1. Y3GaO6 (space group Cmc21): PET-OMAD-S (machine-learned potential) cell volume per atom 13 Å³ per atom
2. Ti3Ag3Pt2 (space group R-3m): r²SCAN-L computed electronic band gap 0.0 eV
3. rhombohedral BaP2HfO6 (space group R-3): DFT-PBEsol formation energy per atom -2.7 eV atom⁻¹
4. NiAs-type BeSe, at 4 GPa: hybrid DFT (HSE06) lattice parameter a 3.450 Å, length of lattice vector c 5.449 Å, ρ 5.201 g/cm3, average nearest-neighbor distance 2.413 Å, shortest Se–X distance (X in the first shell) 2.413 Å, longest Se–neighbour distance in the first coordination sphere 2.413 Å; vs measured: BeSe (sphalerite, F-43m) at ambient pressure: density 4.315 g/cm³
5. Ga4NP2As (space group Pmm2): hybrid DFT (HSE06) cell volume per atom 18 Å³ per atom
6. tetragonal Au5NiSb (gold nickel antimonide) (space group P4/mmm): hybrid DFT (HSE06) wavenumber of the lowest-lying optical phonon at the Brillouin zone centre (negative if imaginary) 47.12 cm^-1
7. cubic FeNi3S4 (iron nickel sulfide) (space group P-43m), +3% biaxial strain in the (001) plane: MGGAC (remark: doubtful) total magnetic moment per atom 0.0 μB/atom
8. Gd3Pb7 (space group Cmmm), on the lattice of Gd3Sn7: hybrid DFT (HSE06) computed electronic band gap 0.0 eV
9. monoclinic HfSn2S5Se (space group Cm), at 0.5 GPa: r²SCANh computed direct band gap 1.941 eV
10. Ta3AgAu2Zn6 (space group Cmmm): DFT-PBEsol Debye temperature ΘD from the average sound velocity 279.6 K
11. monoclinic Mn-Au-Cu compound MnAu8Cu2 (space group C2/m), -0.75% biaxial strain in the (100) plane: PET-OMat-S (machine-learned potential) energy relative to the unstrained structure 0.556 meV/atom, mean biaxial stress (tension positive) -0.686 GPa
12. PdAu2Sn4 (space group R-3m), on the lattice of PdAu2In4: vdW-DF-C09 DOS within ~0.2 eV of EF 0.402 states/eV per atom
13. monoclinic Y3Ga2PbGe (yttrium gallium lead germanide) (space group Cm): DFT (r2SCAN) DOS within ~0.2 eV of EF 0.549 states/eV per atom
14. tetragonal V-Fe compound VFe3 (space group I4/mmm), on the lattice of VPt3: DFT-PBEsol (remark: doubtful) total magnetic moment per atom 1.4 μB/atom
15. monoclinic H4NiO2Br2 (space group C2/m): PBEsol+DMFT largest long-lived d-shell local moment in the paramagnetic state 1.858 Bohr magnetons, maximum short-time (τ = 0) d-shell moment 1.896 Bohr magnetons
16. InAl4NP4 (space group R3m): PET-OMat-S (machine-learned potential) cell volume per atom 20 Å³ per atom
17. rhombohedral CdBi2S4 (cadmium bismuth sulfide) (space group R-3m): rSCAN hole effective mass mh* harmonically averaged over directions 1.609 m_e
18. tetragonal ordered AgAl0.5Ga0.5Se2 (space group I-4): PET-MAD-S 1.6+D3(BJ) (machine-learned potential) wavenumber of the lowest-lying optical phonon at the Brillouin zone centre (negative if imaginary) 29.55 cm^-1
19. K2GeBr4 (space group I4/mmm): DFT (r2SCAN) C13 9.02 GPa, C33 36.21 GPa, C44 5.02 GPa, ν (Hill average) 0.307, speed of sound (longitudinal, polycrystalline) 3.080 km s⁻¹, polycrystalline transverse sound velocity 1.625 km s⁻¹
20. Ag2MgGeS2Se2 (space group Fmm2): DFT (r2SCAN) computed electronic band gap 0.8 eV
21. BaLa2MgS5 (space group I4/mcm): PET-OMat-S (machine-learned potential) cell volume per atom 25 Å³ per atom
22. Nb2Ni2Zn3 (space group C2/m), +1% uniaxial strain along [010]: DFT-PBEsol DOS within ~0.2 eV of EF 0.645 states/eV per atom, energy relative to the unstrained structure 0.497 meV/atom, stress along the uniaxial loading direction (positive for tension) 1.354 GPa
23. tetragonal SrPtSi3 (strontium platinum silicide) (space group I4mm): PET-OMat-S (machine-learned potential) G_VRH 49.00 GPa, VRH Young's modulus 125.7 GPa, C11 144.9 GPa, C12 68.89 GPa, C13 67.39 GPa, C33 170.3 GPa
24. La2Sn2O7 pyrochlore, +1.5% shear strain between [001] and [110]: hybrid DFT (HSE06) computed electronic band gap 4.5 eV; vs measured: unstrained La2Sn2O7 (pyrochlore, Fd-3m): band gap 4.5 eV